MACE-MPA-0 (machine-learned potential) run on Ba4ZnCuH12 [No. 65] (remark: doubtful: the cell and its end members may not have kept one structure) finished: enthalpy of mixing ΔH_mix from the I4/mmm end members Ba2CuH6 and Ba2ZnH6 = -9.287 meV/atom